{"compound": "cubic Sr₃Lu₂Si₃O₁₂", "space_group": "Ia-3d", "method": "DFT-HSE06", "calculated minimum direct band gap [eV]": 5.27}
{"compound": "tetragonal Ir₄Al₅", "space_group": "I4/mmm", "method": "DFT-r2SCAN", "cell volume per atom [Å³ per atom]": 13.7}